When C12H12N4 (P21/c) is calculated with r2SCAN+rVV10, the average QTAIM charge of C is 0.21 e, the average QTAIM charge of H is 0.04 e and the average QTAIM charge of N is -0.74 e.